Compound; Space group; Method; Remark; Net moment [μB per atom]
Mn3Rh4O11H; P-6m2; r²SCAN; the magnetic order is undecided; 0.00